## 4H polytype of SiC containing 10^20.7 Al dopant atoms/cm³ after growth at 2200 °C in a 10^−1 bar hydrogen ambient with anion share 1
HSE06 defect energies in mass action results
remark: hydrogen from H2 or its compound with the anion, whichever gives it the lower chemical potential; in holes, at the solubility limit
base-10 logarithm of the doping limit per cm³: 19.38

## SnSe:Ag ([Ag] = 10^20.25 cm⁻³, growth temperature 495 °C, anion share 0.5)
VASP (PBEsol with hybrid band edges) results
remark: in holes, at the solubility limit
base-10 logarithm of the doping limit per cm³: 18.19

## GaAs:Zn ([Zn] = 10^17.65 cm⁻³, growth temperature 800 °C, anion share 1)
Our DFT code (r2SCAN) results
remark: in holes, at the solubility limit
base-10 logarithm of the doping limit per cm³: 20.22

## CdTe:P ([P] = 10^17.5 cm⁻³, growth temperature 480 °C, anion share 0.3)
VASP (PBEsol with hybrid band edges) results
remark: in holes, at the solubility limit
base-10 logarithm of the doping limit per cm³: 16.53

## 1000 °C-grown GaAs + 5% GaP alloy (anion share 0, Ge dopant at 10^17.9 atoms/cm³)
Our DFT code (r2SCAN) results
remark: in holes, at the solubility limit
base-10 logarithm of the doping limit per cm³: 20.40

## GaP:Zn,S ([Zn] = 10^17.5 cm⁻³, [S] = 10^17.3 cm⁻³) grown at 1000 °C with anion share 0
VASP (PBEsol) results
remark: in holes, at the solubility limit
base-10 logarithm of the doping limit per cm³: 19.87

## WS2:Ta ([Ta] = 10^18.35 cm⁻³, growth temperature 700 °C, anion share 0.1)
VASP (PBEsol) results
remark: in holes, at the solubility limit
base-10 logarithm of the doping limit per cm³: 20.75

## GaSe:Zn ([Zn] = 10^17.6 cm⁻³, growth temperature 800 °C, anion share 0.75)
Our DFT code (r2SCAN) results
remark: in holes, at the solubility limit
base-10 logarithm of the doping limit per cm³: 17.69

## crystal of germanium grown at 850 °C with aluminum impurities at a density of 10^20 cm⁻³
VASP (PBEsol) results
remark: in holes, at the solubility limit
base-10 logarithm of the doping limit per cm³: 20.77

## GaSb:Zn ([Zn] = 10^19.3 cm⁻³, growth temperature 700 °C, anion share 0.5)
Our DFT code (r2SCAN) results
remark: in holes, at the solubility limit
base-10 logarithm of the doping limit per cm³: 20.72

## CdTe with 10% MgTe, doped with 10^17.4 cm⁻³ As, grown at 420 °C with anion share 0.2
Our DFT code (r2SCAN) results
remark: in holes, at the solubility limit
base-10 logarithm of the doping limit per cm³: 18.06

## GaSb with 40% AlSb, doped with 10^19.33 cm⁻³ Ge, grown at 450 °C with anion share 0 and 10^−3 bar of hydrogen, annealed at 350 °C
VASP (PBEsol with hybrid band edges) results
remark: in holes, at the solubility limit
base-10 logarithm of the doping limit per cm³: 19.51